Calculations on Hg₃SSe₂ in Cmc2₁ with r²SCAN yield a frequency of the lowest Γ-point optical mode (negative values denote imaginary frequencies) of 19.13 cm^-1. Calculations on Sr₂Ca₂Zn₂P₂BiSb in Cm with HSE yield a frequency of the lowest Γ-point optical mode (negative values denote imaginary frequencies) of 41.80 cm^-1. Calculations on Hf3Ru2Ni in P4/mmm with PET-OMat-S (machine-learned potential) yield a frequency of the lowest Γ-point optical mode (negative values denote imaginary frequencies) of 65.96 cm^-1. Calculations on WMo₂S₅Te in P3m1 (+1% (0001) biaxial strain) with SevenNet-l3i5+D3(BJ) (machine-learned potential) yield a frequency of the lowest Γ-point optical mode (negative values denote imaginary frequencies) of 17.33 cm^-1. Calculations on Ta₂Nb₂CN₃ in Amm2 with GGA-PBEsol yield a frequency of the lowest Γ-point optical mode (negative values denote imaginary frequencies) of 159.6 cm^-1, a λ of 0.255 and an electron mean free path at room temperature of 7.859 nm. With GGA-PBEsol, we obtain for Hf₂Ga in I4/mmm a frequency of the lowest Γ-point optical mode (negative values denote imaginary frequencies) of 126.8 cm^-1. With CHGNet 0.3.0 (machine-learned potential), we obtain for wurtzite cadmium telluride in P6₃mc a frequency of the lowest Γ-point optical mode (negative values denote imaginary frequencies) of 15.86 cm^-1. Calculations on Hf₃N in R3̄c with PET-MAD-S 1.6 (machine-learned potential) yield a frequency of the lowest Γ-point optical mode (negative values denote imaginary frequencies) of 93.45 cm^-1. With HSE, we obtain for SrAg₂GaSn in I4mm a frequency of the lowest Γ-point optical mode (negative values denote imaginary frequencies) of 27.63 cm^-1. Calculations on CaAg₄P₂ in Cmmm with HISS yield a frequency of the lowest Γ-point optical mode (negative values denote imaginary frequencies) of 69.35 cm^-1. Calculations on Tl₂O₂ClI in Pmm2 (+3.6% (001) biaxial strain) with rVV10 yield a frequency of the lowest Γ-point optical mode (negative values denote imaginary frequencies) of 27.11 cm^-1. Calculations on AlB2As3 in I-4m2 (at 7.5 GPa) with r²SCAN yield a frequency of the lowest Γ-point optical mode (negative values denote imaginary frequencies) of 104.6 cm^-1.